DFT results

- GdPd2Ga3 (P6/mmm): PBEsol+SOC density of states within about 0.2 eV of the Fermi level 0.418 states/eV per atom, largest spin moment on one atom 6.753 μB, largest orbital moment on one atom, in size 0.056 μB
- Sc$_{2}$PtGa (P4/mmm), on the lattice of Sc2CoGa: MS-B86bl density of states within about 0.2 eV of the Fermi level 0.421 states/eV per atom, mean Fermi velocity 5.008 10⁵ m/s
- ScFeCo (Imma): GAM density of states within about 0.2 eV of the Fermi level 0.748 states/eV per atom, spin polarisation near the Fermi level -43.46 %, largest spin moment on one atom 2.579 μB
- FeCo5Cd2 (I4/mmm): DFT-LDA density of states within about 0.2 eV of the Fermi level 0.979 states/eV per atom, spin polarisation near the Fermi level -56.24 %, largest spin moment on one atom 2.446 μB
- Ag$_{6}$Cu (C2/m), +3.6% shear strain between [100] and [010]: DFT (PBEsol) (remark: doubtful) density of states within about 0.2 eV of the Fermi level 0.248 states/eV per atom
- Mg4PdCu3 (P4/mmm): r²SCAN-L density of states within about 0.2 eV of the Fermi level 0.318 states/eV per atom
- B1 YSe: BLYP density of states within about 0.2 eV of the Fermi level 0.569 states/eV per atom, mean Fermi velocity 7.545 10⁵ m/s, shear modulus (Hill average) 26.84 GPa, Young's modulus (Hill average) 71.38 GPa, elastic constant C11 162.1 GPa, elastic constant C12 23.58 GPa
- ZrPt$_{2}$Cu (I4/mmm): DFT-LDA density of states within about 0.2 eV of the Fermi level 0.392 states/eV per atom, mean Fermi velocity 5.441 10⁵ m/s
- TiVMo$_{2}$O$_{6}$ (R3), +1% uniaxial strain along [0001]: r2SCAN meta-GGA density of states within about 0.2 eV of the Fermi level 0.331 states/eV per atom, uniaxial stress, positive in tension 1.605 GPa
- HfTiSSe$_{2}$Te (Pm), +6.75% shear strain between [001] and [010]: SCAN+rVV10 (remark: doubtful: the cells may differ in a second way, such as a distortion that only some of them made, so their differences needn't come from the stated change) density of states within about 0.2 eV of the Fermi level 0.082 states/eV per atom
- CrB (Cmcm), +4.5% shear strain between [001] and [100]: MGGAC density of states within about 0.2 eV of the Fermi level 0.608 states/eV per atom, mean Fermi velocity 3.563 10⁵ m/s
- TiPd2Ag4 (C2/m), at 5 GPa: DFT (PBEsol) density of states within about 0.2 eV of the Fermi level 0.472 states/eV per atom
- LaFe2Ge (P63/mmc): PBEsol+SOC density of states within about 0.2 eV of the Fermi level 0.660 states/eV per atom, largest spin moment on one atom 1.391 μB, largest orbital moment on one atom, in size 0.024 μB
- YPb2 (Cmcm): DFT-LDA density of states within about 0.2 eV of the Fermi level 0.517 states/eV per atom
- Lu$_{2}$PBi (P4/nmm): DFT (PBEsol) density of states within about 0.2 eV of the Fermi level 0.201 states/eV per atom
- La$_{2}$Zn$_{5}$Sn$_{3}$ (P$\bar{4}$m2), on the lattice of La2Zn5Ga3: SOGGA density of states within about 0.2 eV of the Fermi level 0.328 states/eV per atom
- SrY$_{2}$S$_{3}$ (Immm): WC density of states within about 0.2 eV of the Fermi level 0.364 states/eV per atom
- nickeline (NiAs), +2.25% biaxial strain in the (0001) plane, other dimensions held: DFT-LDA density of states within about 0.2 eV of the Fermi level 0.623 states/eV per atom, mean Fermi velocity 5.185 10⁵ m/s, energy relative to the unstrained cell 14.26 meV/atom, mean in-plane stress, positive in tension 7.244 GPa
- TaMnGe (P-62m): DFT (PBEsol) density of states within about 0.2 eV of the Fermi level 0.592 states/eV per atom, spin polarisation near the Fermi level 34.65 %, largest spin moment on one atom 0.756 μB
- ZrTiSe4 (P2/m), -3% biaxial strain in the (001) plane: DFT-LDA density of states within about 0.2 eV of the Fermi level 0.239 states/eV per atom, energy relative to the unstrained cell 12.87 meV/atom, mean in-plane stress, positive in tension -3.348 GPa
- BaAlBr$_{6}$ (Fm$\bar{3}$m): rSCAN density of states within about 0.2 eV of the Fermi level 1.343 states/eV per atom
- W$_{2}$P$_{3}$ (C2/m), on the lattice of W2As3: DFT (PBEsol) density of states within about 0.2 eV of the Fermi level 0.370 states/eV per atom
- FeNi5Pt (Imm2): DFT (PBEsol) density of states within about 0.2 eV of the Fermi level 1.320 states/eV per atom, spin polarisation near the Fermi level -70.01 %, largest spin moment on one atom 2.731 μB
- Ca$_{2}$Ir$_{2}$Al (Immm), +1.5% uniaxial strain along [001], other dimensions held: r2SCAN meta-GGA density of states within about 0.2 eV of the Fermi level 0.424 states/eV per atom, energy relative to the unstrained cell 1.714 meV/atom, uniaxial stress, positive in tension 1.853 GPa